Computed values

ilmenite-type TiSnO3 (R-3) by r²SCAN+U+rVV10 -> calculated direct gap Eg^dir 1.69 eV
ZrNbO4 (C2/m) by HSE06 hybrid DFT -> calculated direct gap Eg^dir 1.36 eV
CuRa4AsS3 (P6_3/mmc) by HSE06 hybrid DFT -> calculated direct gap Eg^dir 1.29 eV, bandgap calculated with spin–orbit coupling (SOC) 1.25 eV
CdLi3SbO5 (P-1) by r2SCAN meta-GGA -> calculated direct gap Eg^dir 2.71 eV
BeSiN2 (beryllium silicon nitride) (Pca2_1) by r2SCAN meta-GGA -> calculated direct gap Eg^dir 5.07 eV
LN-type zinc metatitanate by HSE06 hybrid DFT -> calculated direct gap Eg^dir 4.70 eV, crystal density 5.23 g/cm3, formation energy with respect to competing phases 53 meV atom⁻¹ [lab value: ZnTiO3 (R-3): band gap 3.06 eV, density 5.16 g/cm³]
Bi2ZnV2O9 (Cmc21) by HSE06 hybrid DFT -> calculated direct gap Eg^dir 2.35 eV, bandgap calculated with spin–orbit coupling (SOC) 1.91 eV
La2ZnO4 (P42/ncm) by r²SCAN+U -> calculated direct gap Eg^dir 1.93 eV
LiAlW2N4 (Pnnm) by r2SCAN meta-GGA -> calculated direct gap Eg^dir 1.80 eV
TiSrBaO4 (P4/nmm) by HSE06 hybrid DFT -> calculated direct gap Eg^dir 3.58 eV, bandgap calculated with spin–orbit coupling (SOC) 3.47 eV
Mg4CaO5 (R-3m) by HSE06 hybrid DFT -> calculated direct gap Eg^dir 6.12 eV
InBO2 (R-3c) by r2SCAN meta-GGA -> calculated direct gap Eg^dir 2.00 eV